Computed values

compound & space group & system & method & remark & top optical phonon [cm-1] \\
\hline
RbO$_{4}$Cl & Cmcm, orthorhombic & - & MACE-MPA-0 (machine-learned potential) & without LO-TO splitting & 1022 \\
LiAgF$_{2}$ & R$\bar{3}$m, rhombohedral & -2% strain applied along the [1$\bar{1}$00] axis & PBE & without LO-TO splitting & 460 \\